NaLiTaNbS₆ [R3]; optB86b-vdW (remark: doubtful: it includes the strain energy of another functional's geometry); energy of mixing from Li2TaNbS6 and Na2TaNbS6 in the R3 structure 7.018 meV/atom
C49 titanium disilicide [Cmcm], (100)-oriented surface, 8.9 Å film; DFT-LDA; work function 4.68 eV; vs measured: TiSi2 (Fddd): work function 4 eV